DFT results

[r2SCAN] TiFeIrZn in F-43m, #216, spins tetrahedral (remark: doubtful): energy relative to the FM-initialized state = 9.645 meV per Fe atom
[PBEsol] FePd2Zn in I4/mmm, #139, spins up-up-down-down (remark: doubtful): energy relative to the FM-initialized state = 71.13 meV per Fe atom